Calculated properties

compound & space group & method & result \\
\hline
Zn2LaSr2As4 & C2/m & r2SCAN+rVV10 & visible light transmittance of a 10 nm film 42 %; spectral width of the hyperbolic regime 0.62 eV; average interband contribution to Im(ε) in the 800–2500 nm range 0.85 \\
Sn2InCa8 & C2/m & r2SCAN & mean Bader effective charge Q_B of Ca 1.14 e; mean Bader effective charge Q_B of In -3.47 e; mean Bader effective charge Q_B of Sn -2.83 e \\